Compound; Case; Functional; Remark; Onset energy of the oxygen K-edge NEXAFS spectrum at the 0.25 Mb level [eV]; Centroid energy of the O K-edge absorption spectrum between 528 and 548 eV [eV]; O K-edge XANES peak energy (peak 1 of 3) [eV]; hν at the 2nd of 3 O K-edge absorption maxima [eV]; Energy of the 3rd of 3 peaks in the O K-edge XAS spectrum [eV]
amorphous InGaZnO4 (a-InGaZnO4); O atom (neighbours Ga at 1.82 Å (which has 4 O), Zn at 1.89 Å (3 O), In at 2.17 Å (6 O)), defect-free quenched configuration #3, spectral broadening 1 eV, measured ZnO peak used as the energy calibration standard; r²SCAN with a full core hole; "such values missed their lab check; a learned potential made the glass"; 532.22; 538.55; 534.5; 537.6; 544.7